Calculated properties

With PBE0-D3(BJ), we obtain for the gas-phase reaction Ir(EtCp)(C2H4)2 + NH3 → Ir(NH2)(C2H4)2 + EtCpH (remark: not checked against measurements; the saddle lies below the separated products; the barrier from the reactants' complex may be much higher) a one-step barrier height in enthalpy at 298 K with respect to the free reactants of 156.7 kJ mol⁻¹ and a single-step activation entropy from isolated reactants at T = 298 K, p = 1 bar of -164 J/(mol K).
Calculations on a C atom (in C6H18N3Sn; bonded to 3 H and N; one of 6 alike) of reacted Sn(NMe2)4 (split into C6H18N3Sn (on Si) and C2H6N (on Si)) on bare Si(100) slab with p(2×2) dimer buckling (adsorbed at a surface density of 0.85 × 10¹⁴ per cm²) with r2SCAN ΔSCF on r2SCAN+rVV10 geometries (remark: its lab check passed, but had no case like this; other products may be lower) yield a C 1s core ionization energy (relative to the vacuum level of the surface with no adsorbate, calibrated using one experimental peak) of 290.84 eV.
With rev-vdW-DF2, we obtain for an ordered monolayer of the alkyne C12H5F17 (R-C≡CH → RCC* + ½ H2, R = 1H,1H,2H,2H-perfluorodecyl) on unmodified molybdenum (110) (Γ = 2.86 molecules nm⁻², 1/cell) a total number of gauche linkages in the tails of 0 per cell, an average number of bonds to the surface of 6 per molecule and a mean bond length between adsorbate C and surface Mo of 2.21 Å.
With r2SCAN-D4//ωB97X-D3(BJ), we obtain for the gas-phase dissociation PGMEA → CH3CHOC(O)CH3 + CH2OMe (parent molecule: 1-methoxy-2-propyl acetate) (remark: not checked against measurements) a bond dissociation energy at 0 K of 3.18 eV.
With LAK on r2SCAN geometries, we obtain for an O atom (bonded to 2 Ga and 1 Zn; 3.26 Å from the defect) at an O vacancy (charge 0; the missing O was bonded to 1 In and 2 Zn; nearest metals Zn at 1.9 Å, In at 1.9 Å, Zn at 2.3 Å, Ga at 2.8 Å and Ga at 3.0 Å) in InGaZnO4 (amorphous) (remark: such values missed their lab check; a learned potential made the glass) a ¹⁷O C_Q of 5.85 MHz.
With r2SCAN meta-GGA, we obtain for GaN (P63mc) with Cd on 2.08% of the Ga sites (9.2×10²⁰ cm⁻³) (periodic array of neutral dopants, at the undoped r2SCAN lattice, no spin-orbit coupling) (remark: the same calculation in HSE06 missed its lab check) a theoretical Eg(charged) − Eg(neutral) for the undoped host with as many holes in jellium of 0.022 eV, a shift of the absorption edge to higher energy in the dopant-free host with the same number of holes in jellium of 0.250 eV, an optical effective mass of the undoped host with the same number of holes in a jellium background of 1.46 m_e and an unscreened plasma energy of the undoped host at the same hole concentration with a jellium background of 0.929 eV.
Calculations on gaseous SbCl2(OEt)⁻ (doublet, anion of: dichloro(ethoxo)antimony) with ωB97X-D3(BJ) yield a r(Sb-Cl) (center to ligand) of 2.595 Å, a Sb–O interatomic distance of 1.964 Å, an angle between two Sb–Cl bonds of 163 deg and a θ(Cl–Sb–O) of 88 deg.
Calculations on an O atom (bonded to 1 In and 2 Ga at 1.86 to 2.17 Å) in In-Ga-Zn oxide (amorphous, 4:2:3 metal atomic ratio) (undefected host, quenched structure no. 2) with LAK on r2SCAN geometries (remark: such values missed their lab check; a learned potential made the glass) yield a ¹⁷O C_Q of 4.28 MHz.